Simulation summary

r2SCAN+rVV10 gives a gain peak (mostly the O-H stretch of hydrogen-bonded OH bonded to Si) in the infrared difference spectrum (after less before, reacting groups only, field normal to the surface, 20 cm-1 line width) of the step O-SiMe3* + MoO2Cl2 → O-MoO2Cl* + SiMe3Cl (earlier: SiMe3(NMe2) binds at O-H and loses NMe2 as HNMe2) on α-cristobalite SiO2(101) surface with 4.9 single silanol groups per nm² (1.6 nm² cell) (remark: not checked against measurements; the product may have lower forms) an infrared intensity gained (per cell, as that of one line of the same height) of 140 km/mol.
r2SCAN+rVV10 gives a gain peak (mostly the N-H stretch of hydrogen-bonded NH bonded to two Si; the lower in wavenumber of 2 such) in the infrared difference spectrum (after less before, reacting groups only, field normal to the surface, 20 cm-1 line width) of the step N-H* + SiHCl3 → N-SiHCl2* + HCl on β-Si3N4(0001) with 6.0 NH2 and 6.0 NH per nm² (1.5 nm² cell) (remark: not checked against measurements; the product may have lower forms) an infrared intensity gained (per cell, as that of one line of the same height) of 73 km/mol.